Compound & Space group & System & Theory & Debye characteristic temperature from elastic data [K] \\
\hline
ordered PdGe$_{0.5}$Si$_{0.5}$ & Pmc2$_{1}$ & - & PET-OMAD-S (machine-learned potential) & 333.9 \\
ZnSiO3 & C2/m & - & SevenNet-l3i5 (machine-learned potential) & 556.0 \\
ordered Ti$_{2}$Al$_{0.5}$In$_{0.5}$N & P$\bar{6}$m2 & 1/1 superlattice & PET-MAD-S 1.6 (machine-learned potential) & 601.0 \\
AuNaO & Cmme & - & DFT-PBEsol & 122.3 \\
PtPdAs$_{4}$ & C2 & 2/2 superlattice & DFT-PBEsol & 291.9 \\
ordered Al$_{0.5}$Ga$_{0.5}$P$_{0.25}$As$_{0.5}$Sb$_{0.25}$ & Cm & 2/2 superlattice & PET-OMAD-S+D3(BJ) (machine-learned potential) & 323.6 \\
ordered FeTe$_{0.5}$Se$_{0.5}$S & Pm & 1/1 superlattice & MACE-MPA-0 (machine-learned potential) & 406.2 \\
Sn$_{2}$PdNiCu$_{2}$Ag$_{2}$ & Pm & 1/1 superlattice & PET-OMat-S (machine-learned potential) & 218.7 \\
PtTiSi$_{2}$ & Pmn2$_{1}$ & - & PET-OMAD-S (machine-learned potential) & 345.7 \\
ordered MnAlSi$_{0.5}$Ge$_{0.5}$ & P4mm & 1/1 superlattice & SevenNet-0 (machine-learned potential) & 292.2 \\
SnZnSbAs & I2$_{1}$2$_{1}$2$_{1}$ & 1/1 superlattice & PET-MAD-S 1.6 (machine-learned potential) & 240.9 \\
Mg$_{6}$SSe$_{5}$ & Cm & - & PET-OMat-S (machine-learned potential) & 254.1 \\
MnFeB$_{2}$ & Pmn2$_{1}$ & - & PET-OMat-S (machine-learned potential) & 784.9 \\
PdIr & P4/mmm & 1/1 superlattice & DFT-PBEsol & 379.5 \\
YBiSc2O6 & P-3m1 & 1 + 1 superlattice & MACE-MPA-0 (machine-learned potential) & 432.6 \\
BaSrO4 & Amm2 & 1 + 1 superlattice & SevenNet-0 (machine-learned potential) & 203.6 \\